DFT results

fluorinated bixbyite Y2O3(111) slab with 3.1 bridge-site F atoms per nm² of surface, C atom (in C5HF6O2; bonded to O and 2 C; one of 2 alike) of reacted hexafluoroacetylacetone (enol) (split into C5HF6O2 (on Y) and H (on O)), coverage 0.52 × 10¹⁴ cm⁻²
functional: PBEsol ΔSCF on r2SCAN+rVV10 geometries
remark: not checked against measurements; other products may be lower; less sure, as electrons probably drifted into a level that the hole pulls down
core-level C 1s binding-energy shift (relative to C bonded to O and 2 C in gaseous Hhfac, a mean over 2 such atoms): -1.97 eV

non-polar orthorhombic (Pbcn) Hf0.5Zr0.5O2 with Al on 3.12% of the cation sites and H on 1.56% of the anion sites, stress-free, one quasi-random Zr16Hf15AlO63H cell
functional: r2SCAN+rVV10
Q_Bader(Al), mean: 2.58 e
Q_Bader(Hf), mean: 2.73 e
Q_Bader(Zr), mean: 2.70 e
Q_Bader(O), mean: -1.37 e
Q_Bader(H), mean: -0.66 e

θ-TaN(0001) terminated by a full layer of NH at the sites of the next N layer, reaction N-H* + Hf(NMe2)4 → N-Hf(NMe2)3* + HNMe2 (first ligand exchange), 0.89 nm² supercell
functional: r2SCAN+rVV10
remark: crowded by its periodic images; its electronic state is in doubt
zero-point vibrational energy (ZPVE) correction to the barrier height, measured from the adsorbed state: -0.13 eV
ZPE(TS) − ZPE(separated reactants): -0.12 eV

N-vacancy–2H complex near the interface of a Si3N4 overlayer on the polar Al0.25Ga0.75N faces, Al0.25Ga0.75N side of interface 1 with Si3N4 (Al0.25Ga0.75N(0001), metal polarity), distance 1.4 Å
functional: TASK
remark: one site in one model; a metastable level in HSE06; its depth differs with its charge; the same calculation in HSE06 missed its lab check
thermodynamic charge-state transition energy (+1/0) from the valence band top of Al0.25Ga0.75N: 3.38 eV
thermodynamic charge-state transition energy (0/-1) from the valence band top of Al0.25Ga0.75N: 2.76 eV

aqueous Zr(OH)F2-OZr(OH)3 + HF2⁻ reaction (Zr–O cleavage, ZrO2 cluster model), 3 extra explicit H2O, [etchant] = 1 M, incoming ligand coordinates to the metal first
functional: ωB97M-V/C-PCM//B3LYP-D4
remark: this method missed its lab check; includes the metal's uptake of water; the metal may hold too few waters; forms with a further bridge, which can be much lower, were left out
Gibbs energy ΔG of the post-reactive complex relative to the reactants at infinite separation (25 °C): -220.2 kJ/mol

otherwise clean GaAs(110), reaction CH3* → CH2* + H* (decomposition of an adsorbed fragment; the group's H moves to a surface Ga atom that is two bonds from its site, and its C atom bonds to a surface As atom that is bonded to its site) at two bonded surface atoms (Ga-CH3 and As-H), 1.35 nm² cell
functional: transition-state theory on RPBE//r2SCAN+rVV10
remark: r2SCAN+rVV10 missed its lab check on barriers
log k (base 10, s⁻¹), 400 °C: -10.0
log k (base 10, s⁻¹), 550 °C: -5.8
log k (base 10, s⁻¹), 700 °C: -2.9

NH2OH + SiH(OH)2(SiH3) → SiH(OH)2(ONH2) + SiH4 (in water), in pure water, 1 M undissociated molecules, continuum solvation only
functional: PBE0-D3(BJ)/SMD//B3LYP-D4
remark: checked against only a few measurements
reaction Gibbs energy ΔrG at 25 °C: -97.7 kJ/mol

interstitial H near the interface of orthorhombic HfO2(100) on amorphous SiO2, 2.8 Å into the amorphous SiO2 from interface 2, bonded to 1 O at charge +1, bonded to 1 Hf + 1 Si at charge -1
functional: TASK
remark: one site in one model; a metastable level in HSE06; its depth differs with its charge; the same calculation in HSE06 missed its lab check
ε(+1/0) − E_VBM (orthorhombic HfO2): 5.44 eV
ε(0/-1) − E_VBM (orthorhombic HfO2): 2.08 eV

diamond-cubic Ge (Fd-3m), Ir on Ge's site, charge -1, no free-carrier scattering
functional: r2SCAN + T-matrix and Boltzmann transport
remark: this method missed its lab check on dopants that give free carriers; rough, as its electronic state depends on the k-points
κ_lat(300 K) at a defect concentration of 1×10¹⁷ cm⁻³: 59.2 W/m·K
κL at 300 K with 1 × 10¹⁸ defects/cm³: 54.6 W/m·K
lattice thermal conductivity (LTC) with 1 × 10^19 defects/cm^3 at T = 300 K: 41.5 W/m·K
lattice contribution to the thermal conductivity at 300 K with 1 × 10²⁰ defects per cm³: 20.0 W/m·K
κL at 300 K with 1 × 10²¹ defects/cm³: 5.49 W/m·K

Bi_2 cluster on the clean ZrN(100) surface, lowest-lying isomer found, unreacted with the support
functional: DFT-PBEsol
remark: the same calculation in r2SCAN+rVV10 missed its lab check
Eb/n relative to isolated adatoms (positive = attractive): -0.24 eV
single-atom removal energy, referenced to an isolated adatom on the surface: -0.47 eV
cohesive energy per atom of the adsorbed cluster, including its bonding to the surface, vs. free atoms (positive = bound): 2.85 eV

HfZrO4 (#7), La_Hf–H_i, polar orthorhombic phase, Hf and Zr in alternate (001) planes, charge +1, spin 1/2, about C1 symmetry, nucleus: O with 2 Hf at 2.04 to 2.14 Å and 1 Zr at 2.15 Å, 4.55 Å from the atom with the most spin
functional: hybrid DFT (HSE06)
remark: a lower, rearranged state exists
oxygen-17 hyperfine interaction tensor eigenvalue closest to zero: 0.29 MHz
intermediate-magnitude principal value of the ¹⁷O hyperfine tensor: 0.38 MHz
¹⁷O HFC principal value Aii (greatest in magnitude): -10.4 MHz
core correction A1c to the ¹⁷O Fermi-contact hyperfine coupling: 2.92 MHz

parallel bilayer of CdI2-type ZnCl2 on GaS in AbbA CaB stacking, stacking order: bottom → top, anions: uppercase, in-plane lattices: strained to match
functional: rev-vdW-DF2
remark: not checked against measurements
stacking energy relative to AbbA BcA: 0.51 meV per unit cell
vertical distance between the nearest atomic planes of adjacent layers: 3.122 Å
potential step (top vacuum minus bottom vacuum): 85.3 mV
ω_shear (rigid layers): 16.2 1/cm
wavenumber of the rigid-layer breathing mode: 32.6 1/cm

a-InGaZnO (In:Ga:Zn = 2:1:3), Zn atom (bonded to 4 O at 1.95 to 2.07 Å), defect-free, melt-quenched sample 3
functional: r2SCAN with semicore states
remark: such values missed their lab check; a learned potential made the glass
⁶⁷Zn quadrupolar coupling constant C_Q: 25.5 MHz

amorphous phase of InGaZnO4 (3 K/ps quench), O atom (bonded to 3 In and 1 Zn; 3.50 Å from the defect) at an O vacancy holding one H (charge -1; as H on metal; the missing O was bonded to 1 In, 1 Ga and 1 Zn; nearest metals Ga at 1.6 Å, In at 1.9 Å, Zn at 1.9 Å, Ga at 3.2 Å and In at 3.5 Å)
functional: LAK on r2SCAN geometries
remark: such values missed their lab check; a learned potential made the glass; metals trap two of the electrons, and in HSE06 such forms are almost never as stable as charge +1; includes a lasting rearrangement of the glass; the sign means little, as η is near 1
¹⁷O quadrupolar coupling constant C_Q: 2.10 MHz

initially bare diamond(100), with symmetric dimers (2×1), after adsorbing 4.0 HF per nm², removal of one surface atom as CF4(g), 1.01 nm² supercell
functional: RPBE//r2SCAN+rVV10
remark: not checked against measurements; an upper bound; r2SCAN+rVV10's magnetism here may be an artefact
E_removal (easiest site found, any ligands from the surface): 11.74 eV

cubic Fe (#229), sheared along [11-1] on (112), cell otherwise free to relax
functional: DFT (r2SCAN)
remark: functionals differ widely for this metal
Cauchy shear stress τ under 21% shear deformation: 10.8 GPa

initially clean Al(111) with 14.5 H atoms added per nm², recoil ejection of AlH from the surface, AlH with 3 Al-H bonds to the surface given a translational kick straight out along the normal, its Al starting 1.58 Å under the highest atom, in a 0.83 nm² cell at 0 K
functional: r2SCAN molecular dynamics
remark: not checked against measurements
estimated kinetic energy of outward center-of-mass motion of escaped AlH4 for a recoil of 4.146 eV: 0.28 eV
estimated kinetic energy of outward center-of-mass motion of escaped AlH4 for a recoil of 4.308 eV: 0.47 eV
estimated kinetic energy of outward center-of-mass motion of escaped AlH4 for a recoil of 7.18 eV: 3.37 eV

α-In2Se3-type monolayer of Al2SeTe2 (Te-Al-Se-Al-Te from the bottom), optimized from a polar initial structure, lower metal tetrahedrally and upper metal octahedrally coordinated
functional: DFT (r2SCAN)
remark: not checked against measurements
lattice parameter: 4.028 Å
vertical distance between the topmost and bottommost atoms: 6.49 Å
z of the middle anion minus the mean metal z: 0.393 Å
vertical electric polarisation P_2D (upwards taken as positive): -13.28 pC/m
ΔV (vacuum above minus vacuum below): -1.500 V

orthorhombic CaNiIn4 (#63)
functional: RPBE
remark: not checked against measurements
(ρ₀λ)_a, constant mean free path: 13.4 ×10⁻¹⁶ Ω m²
resistivity–mean free path product for transport along b, constant-λ approximation: 20.2 ×10⁻¹⁶ Ω m²
ρ₀λ product along c (constant mean free path approximation): 16.9 ×10⁻¹⁶ Ω m²
ρλ averaged over directions at constant λ: 16.4 ×10⁻¹⁶ Ω m²

β-Ga2O3 (#12), In_Ga–Mg_Ga, charge +1, spin 1, on the Ga site with 6 O at a mean 2.00 Å and the Ga site with 6 O at a mean 2.00 Å, about C1 symmetry, nucleus: Ga with 4 O at 1.81 to 1.92 Å, 1.92 Å from the atom with the most spin
functional: hybrid DFT (HSE06)
remark: the isotropic part lacks core polarization
A_iso(⁶⁹Ga): -39.0 MHz
dipolar hyperfine coupling T(⁶⁹Ga) (A∥ = A_iso + 2T): 1.05 MHz

single O vacancy near where Al2O3 meets the As-terminated (001) face of GaAs, d = 2.5 Å from interface 1 (upper As-terminated GaAs(001)/a-Al2O3 interface) into amorphous Al2O3, coordinated by 3 Al
functional: hybrid DFT (HSE06)
remark: one site in one model; this method missed its lab check
isotropic Al-27 hyperfine coupling constant of the atom with the largest spin density, charge state +1: 406.4 MHz

gaseous Ni(N(CH3)2)Cl
functional: PBE0-D3(BJ)//ωB97X-D3(BJ)
remark: the singlet is spin-contaminated, so the true gap may be twice this
ΔE(triplet → singlet): 34.3 kJ/mol

amorphous In-Zn-O with In:Zn = 1:2, mean spectrum of 8 random O atoms, no defects, quench #7, broadening = 1 eV, energy calibrated to expt. ZnO peak
functional: r2SCAN with half a core hole
remark: such values missed their lab check; a learned potential made the glass
O K-edge onset energy (σ = 0.25 Mb): 531.51 eV
intensity-weighted mean energy of the O K-edge absorption (528–548 eV): 538.53 eV
O K-edge XAS peak position (1st of 2 peaks): 535.0 eV
O K-edge XAS peak position (peak 2 of 2): 537.6 eV

wurtzite AlN (P63mc), Sc on Al's site next to a vacancy of N, charge -2, spin 1/2, about C1 symmetry, nucleus: Al with 4 N at 1.85 to 1.90 Å, 5.28 Å from the atom with the most spin
functional: hybrid DFT (HSE06)
²⁷Al quadrupolar coupling constant: -3.60 MHz
asymmetry of the EFG tensor: 0.57
spin-up minus spin-down electron count in the atom's Voronoi cell: 0.009 electrons
net s-electron spin within the atom's projector augmented-wave sphere: 0.003 electrons
p-projected spin magnetization within the atom's PAW sphere: 0.003 electrons
d-orbital spin population in the atom's PAW sphere: 0.001 electrons